Calculated properties

We ran r²SCAN+U on LaCuTa2O7Cl (space group P4/mmm) and found that its ⟨μ_spin(Cu)⟩ including induced moments is 1 μ_B.
When Cu2NiSe4 (space group P-1) is calculated with r²SCAN, the ⟨μ_spin(Ni)⟩ including induced moments is 0.57 μ_B.
We ran r²SCAN on KCrTeO6 (space group P312) and found that its ⟨μ_spin(Cr)⟩ including induced moments is 1 μ_B.
When Ag2GeF7 (space group C2/c) is calculated with r²SCAN, the ⟨μ_spin(Ag)⟩ including induced moments is 0.50 μ_B.
When Ag2IrO4 (space group C2/m) is calculated with r²SCAN, the ⟨μ_spin(Ir)⟩ including induced moments is 0.82 μ_B.
We ran r²SCAN+U on Ra2Ni(OH)6 (space group P21/c) and found that its ⟨μ_spin(Ni)⟩ including induced moments is 2 μ_B.
When manganese monotelluride (space group F-43m) is calculated with r²SCAN, the ⟨μ_spin(Mn)⟩ including induced moments is 4.8 μ_B.
When BaFeAl3 (space group Pm-3m) is calculated with r²SCAN (remark: With all its spins parallel, the crystal lies 43 meV per spin above this order in r2SCAN, which is far less than in the model. So its spins don't follow the model, and none of these values can be relied on), the ⟨μ_spin(Fe)⟩ including induced moments is 1.18 μ_B.
We ran r²SCAN on Nd2Fe2Si2C (space group C2/m) (remark: With all its spins parallel, the crystal lies 72 meV per spin above this order in r2SCAN, which is far less than in the model. So its spins don't follow the model, and none of these values can be relied on) and found that its ⟨μ_spin(Fe)⟩ including induced moments is 1.5 μ_B.
We ran r²SCAN on triple perovskite LiBa3Os2O9 and found that its ⟨μ_spin(Os)⟩ including induced moments is 1.49 μ_B.
We ran r²SCAN+U on Ca3Mn(SO4)2(OH)6·3H2O (space group P63/mmc) and found that its ⟨μ_spin(Mn)⟩ including induced moments is 3 μ_B.
When Zn4MnS5 (space group Cm) is calculated with r²SCAN, the ⟨μ_spin(Mn)⟩ including induced moments is 4.92 μ_B.
We ran r²SCAN+U on TlCoCrF6 (space group Cm) and found that its ⟨μ_spin(Co)⟩ including induced moments is 3 μ_B.
We ran r²SCAN on Ra2CeReO6 (space group Fm-3m) and found that its ⟨μ_spin(Re)⟩ including induced moments is 2.96 μ_B.
When K2Cr2SnS6 (space group C2/m) is calculated with r²SCAN, the ⟨μ_spin(Cr)⟩ including induced moments is 3 μ_B.
We ran r²SCAN+U+rVV10 on CuSeO3 (space group C2/m) and found that its ⟨μ_spin(Cu)⟩ including induced moments is 1 μ_B.
When V2Ru5SiB2 (space group P4/mbm) is calculated with r²SCAN, the ⟨μ_spin(V)⟩ including induced moments is 0.46 μ_B.
We ran r²SCAN on Sc2V2Ge2N (space group I4/mmm) (remark: With all its spins parallel, the crystal lies 106 meV per spin above this order in r2SCAN, which is far more than in the model. So its spins don't follow the model, and none of these values can be relied on) and found that its ⟨μ_spin(V)⟩ including induced moments is 2.01 μ_B.
We ran r²SCAN+U on Na2CaMnAl2(PO4)2(OH)2F4 (space group P-1) and found that its ⟨μ_spin(Mn)⟩ including induced moments is 5 μ_B.
When MgCo2Ga (space group P4/mmm) is calculated with r²SCAN (remark: With all its spins parallel, the crystal lies 54 meV per spin above this order in r2SCAN, which is far less than in the model. So its spins don't follow the model, and none of these values can be relied on), the ⟨μ_spin(Co)⟩ including induced moments is 1.12 μ_B.
When Na2Cu(CO3)(SO4) (space group P21/m) is calculated with r²SCAN+U, the ⟨μ_spin(Cu)⟩ including induced moments is 1 μ_B.
We ran r²SCAN on Ni2RuS4 (space group Imma) and found that its ⟨μ_spin(Ru)⟩ including induced moments is 0.75 μ_B.
We ran r²SCAN on TaMn4Ru (space group F-43m) and found that its ⟨μ_spin(Mn)⟩ including induced moments is 2.68 μ_B.
When Mg4MnN4 (space group P-1) is calculated with r²SCAN, the ⟨μ_spin(Mn)⟩ including induced moments is 3 μ_B.
When RbMn3FeO8 (space group Cm) is calculated with r²SCAN, the ⟨μ_spin(Fe)⟩ including induced moments is 4.74 μ_B.
We ran r²SCAN+U+rVV10 on ordered Rb0.5K0.5FeI4 (space group C2/m) and found that its ⟨μ_spin(Fe)⟩ including induced moments is 5 μ_B.
We ran r²SCAN+U on Na2NiMn2O6 (space group C2/m) and found that its ⟨μ_spin(Ni)⟩ including induced moments is 2 μ_B and its ⟨μ_spin(Mn)⟩ including induced moments is 3 μ_B.
We ran r²SCAN+U+rVV10 on KHgMnCl5 (space group C2/c) and found that its ⟨μ_spin(Mn)⟩ including induced moments is 5 μ_B.
We ran r²SCAN+U on CsCoCrF6 (space group C2/m) and found that its ⟨μ_spin(Co)⟩ including induced moments is 3 μ_B.
When Gd2P3N7 (space group P-421m) is calculated with r²SCAN, the ⟨μ_spin(Gd)⟩ including induced moments is 7 μ_B.
When Pd6PtAg (space group P4/mmm) is calculated with r²SCAN, the ⟨μ_spin(Pt)⟩ including induced moments is 0.47 μ_B.
When PtIrO4 (space group Cmmm) is calculated with r²SCAN, the ⟨μ_spin(Ir)⟩ including induced moments is 0.99 μ_B.